formula & case & method & remark & result \\
\hline
α-cristobalite SiO$_{2}$(101) slab with 4.9 single Si–OH groups per square nanometer of surface & reaction O-AsCl2* + H2O → O-AsCl(OH)* + HCl (co-reactant's ligand exchange; following O-H* + AsCl3 → O-AsCl2* + HCl; the grafted As is bonded to one O of the surface), 1.63 nm² cell & HSE06-D3(BJ)//r²SCAN+rVV10 with a ωB97M-V cluster correction & r2SCAN+rVV10 missed its lab check on barriers; a higher saddle may lie on the way & activation barrier (from the adsorbed state) 1.03 eV; transition-state energy (relative to the separated reactants) 0.26 eV; reverse barrier (from the adsorbed products) 0.39 eV; overall barrier (largest rise from any state to a later one, desorption included) 1.03 eV \\
Ge(100)-(2×1), with one H on each dimer atom & reaction Ge-H* + Zr(NMe2)4 → Ge-Zr(NMe2)3* + HNMe2 (ligand exchange on a hydrogen-ended surface), 1.28 nm² cell & HSE06-D3(BJ)//r²SCAN+rVV10 & not checked against measurements & activation barrier (from the adsorbed state) 0.32 eV; transition-state energy (relative to the separated reactants) -0.56 eV; reverse barrier (from the adsorbed products) 0.67 eV; overall barrier (largest rise from any state to a later one, desorption included) 0.42 eV \\
a-Si:H supercell of composition H$_{12}$Si$_{108}$ (hydrogen atomic fraction 10%) & reaction Si-H + NH3 → Si-NH2 + H2 of one molecule with one Si-H bond, at one 1.5 Å bond picked as typical, with the attacked Si bonded to H at 1.50, Si at 2.33, Si at 2.35 and Si at 2.48 Å, and the leaving H to 1 Si & PBE0-D3(BJ) on r²SCAN+rVV10 geometries & barely checked against measurements; a learned potential made the glass; other bonds change too; probably about 0.2 eV too low, to judge by coupled cluster on molecules; the highest of 2 saddles; the molecule is no longer intact at the start & activation barrier (from the molecule's lowest state beside the bond) 0.56 eV \\
hydroxylated bixbyite In2O3(111), with 3.4 bridging OH per nm² & reaction (O)2InMe* + H2O → (O)2In(OH)* + CH4 (co-reactant's ligand exchange; following O-H* + InMe3 → O-InMe2* + CH4 and then O-H* + O-InMe2* → (O)2InMe* + CH4; the grafted In is bonded to three O of the surface), 1.78 nm² cell & RPBE//r²SCAN+rVV10 & r2SCAN+rVV10 missed its lab check on barriers; the barrier may be largely the molecule's release from another site & activation barrier (from the adsorbed state) 1.52 eV; transition-state energy (relative to the separated reactants) 1.32 eV; reverse barrier (from the adsorbed products) 1.38 eV \\
a-Si$_{3}$N$_{4}$ surface at coverages of 4.3 nm⁻² for NH$_{2}$ and 4.3 nm⁻² for NH & etch step (*N)SiF3 + HF(g) + NH3(g) → *NH + NH3(g) + SiF4(g) (HF breaking the last Si-N back bond, with NH3 as the proton's relay; once the site has reacted with 2 HF), at the Si that starts bonded to F at 1.58, F at 1.58, F at 1.58 and N at 1.67 Å, whose 1.67 Å bond breaks, 1.16 nm² cell & rev-vdW-DF2//r²SCAN+rVV10 & r2SCAN+rVV10 missed its lab check on barriers; its edge-sharing tetrahedra may be unusually reactive; one patch of a glass that a learned potential made; one site of one small amorphous model; the surface is metastable, as it has a lower form & activation barrier (from an intermediate) 0.69 eV; transition-state energy (relative to the separated reactants) -0.63 eV; reverse barrier (from an intermediate) 0.41 eV; overall barrier (largest rise from any state to a later one, desorption included) 1.22 eV \\
Si(100)-(2×1) with a monolayer of hydrogen (one H on every dimerized Si) & reaction Si-H* + Ta(OEt)5 → Si-Ta(OEt)4* + EtOH (ligand exchange on a hydrogen-ended surface), 1.18 nm² cell & HSE06-D3(BJ)//r²SCAN+rVV10 & not checked against measurements; crowded by its periodic images & activation barrier (from the adsorbed state) 1.02 eV; transition-state energy (relative to the separated reactants) 0.04 eV; reverse barrier (from the adsorbed products) 0.49 eV \\
otherwise clean GaAs(111)A-2×2 & reaction Cl* + H* → HCl(g) (recombinative desorption) at two bonded surface atoms (Ga-Cl and As-H), 1.66 nm² cell & HSE06-D3(BJ)//r²SCAN+rVV10 & r2SCAN+rVV10 missed its lab check on barriers & activation barrier 1.18 eV; reverse barrier (from the adsorbed products) 0.35 eV \\
bare β-Ga2O3(010) & etch step *Ga + *OH + HCl(g) → *Ga-Cl + H2O(g) (HCl turning OH into H2O; once the site has reacted with 1 HCl), 1.37 nm² cell & r²SCAN+rVV10 & not checked against measurements; a barrierless path may exist; the surface is metastable, as it has a lower form & activation barrier (from the adsorbed state) 0.15 eV; transition-state energy (relative to the separated reactants) -0.19 eV; reverse barrier (from the adsorbed products) 1.23 eV \\
monoclinic-phase ZrO$_{2}$($\bar{1}$11) after hydroxylation, with 2.3 nm⁻² terminal OH, 2.3 nm⁻² bridging OH and 2.3 nm⁻² H$_{2}$O & etch step HBr(g) → Br (on 1 Zr) + H (on 1 O) (HBr splitting its H-Br bond, starting over Zr and O), 1.33 nm² cell & HSE06-D3(BJ)//r²SCAN+rVV10 & not checked against measurements & activation barrier (from the adsorbed state) 0.08 eV; transition-state energy (relative to the separated reactants) -0.39 eV; reverse barrier 1.45 eV; overall barrier (largest rise from any state to a later one) 0.08 eV \\
HfF$_{4}$ (100) surface & ligand transfer F* + CCl4 → Cl* + CFCl3, which hands Cl to a top Hf atom (originally bonded to 6 F), 1.52 nm² cell & rev-vdW-DF2//r²SCAN+rVV10 & r2SCAN+rVV10 missed its lab check on barriers & activation barrier (from the adsorbed state) 0.44 eV; transition-state energy (relative to the separated reactants) 0.14 eV; reverse barrier (from an intermediate) 0.21 eV \\
Si$_{0.5}$Ge$_{0.5}$(100)-(2×1), with one F on each dimer atom & etch step (*Ge)GeF3 + HF(g) → *GeH + GeF4(g) (HF breaking the last Ge-Ge back bond; once the site has reacted with 2 F2), 1.22 nm² cell & ωB97M-V//r²SCAN+rVV10 & r2SCAN+rVV10 missed its lab check on barriers; one random arrangement of the alloy & activation barrier (from the adsorbed state) 2.22 eV; transition-state energy (relative to the separated reactants) 1.78 eV; reverse barrier (from the adsorbed products) 1.86 eV \\
LiF (100) surface & ligand transfer F* + SiHCl(CH3)2 → Cl* + SiHF(CH3)2, which hands Cl to a top Li atom (originally bonded to 5 F), 1.18 nm² cell & rev-vdW-DF2//r²SCAN+rVV10 & r2SCAN+rVV10 missed its lab check on barriers; the saddle covers only part of the step & activation barrier (from the adsorbed state) 0.96 eV; transition-state energy (relative to the separated reactants) 0.68 eV; reverse barrier (from the adsorbed products) 0.14 eV \\
TiO$_{2}$(101) (anatase, clean surface) & etch step CF3I(g) → CF3 (on 1 O and 1 Ti) + I (on 1 Ti) (CF3I breaking its C-I bond), 1.16 nm² cell & RPBE//r²SCAN+rVV10 & not checked against measurements & activation barrier (from the adsorbed state) 2.26 eV; transition-state energy (relative to the separated reactants) 2.51 eV; reverse barrier 2.55 eV; overall barrier (largest rise from any state to a later one) 2.51 eV \\
H-terminated Ge(111) & reaction H* + H* → H2(g) (recombinative desorption) at two neighbouring top atoms (Ge-H and Sn-H), 1.25 nm² cell & HSE06-D3(BJ)//r²SCAN+rVV10 & r2SCAN+rVV10 missed its lab check on barriers & activation barrier 1.59 eV; reverse barrier (from the adsorbed products) 0.42 eV \\
otherwise clean GaSb(110) & reaction C2H5* + H* → C2H6(g) (recombinative desorption) at two top atoms that face each other across a trough (Ga-C2H5 and Sb-H), 1.58 nm² cell & RPBE//r²SCAN+rVV10 & r2SCAN+rVV10 missed its lab check on barriers & activation barrier 1.04 eV; reverse barrier (from the adsorbed products) 2.14 eV \\
otherwise H-covered 2×1 surface of 3C-SiC(001) & reaction C2H4(g) → C2H4* (addition to dangling bonds; one C atom bonds to the bare site) at a bare Si atom, a neighbouring Si bears H, 1.52 nm² cell & ωB97M-V//r²SCAN+rVV10 & r2SCAN+rVV10 missed its lab check on barriers & activation barrier (from the adsorbed state) 0.11 eV; transition-state energy (relative to the separated reactants) -0.14 eV; reverse barrier 0.75 eV; overall barrier (largest rise from any state to a later one) 0.11 eV \\